Simulation summary

formula	space group	method	formation energy [eV atom⁻¹]
hafnium copper phosphide HfCu2P2	No. 164	HSE06 hybrid DFT	-0.72
BaBeGe2S6	No. 5	r²SCANh	-0.97
FeSbO4	I41md	r2SCAN meta-GGA	-1.61
sodium manganese indium sulfide NaMnInS3	No. 160	r2SCAN meta-GGA	-1.10
sodium bismuth copper oxide NaBiCu2O4	No. 63	r2SCAN meta-GGA	-1.07
rubidium copper bromide RbCuBr3	No. 60	r2SCAN meta-GGA	-1.06
NaCaCr2O6	Pc	r²SCAN+U	-2.23
P2O2F4	No. 8	PBE+D3	-2.24
uranium arsenide U4As3	No. 220	DFT (PBE)	-0.55
tantalum chromium boride TaCrB3	No. 63	DFT (PBEsol)	-0.66
Cs2NiSbAs	No. 11	r2SCAN meta-GGA	-0.50
Y6Co2Bi intermetallic	No. 71	r²SCAN+rVV10	-0.27
lithium zinc nickel fluoride LiZnNiF6	No. 7	r²SCAN+U	-2.42
K3Bi2O2F5	No. 129	r2SCAN meta-GGA	-2.43
CoBrCl	No. 9	r2SCAN meta-GGA	-0.81
silver chromium fluoride AgCrF5	No. 47	r²SCAN+U	-2.28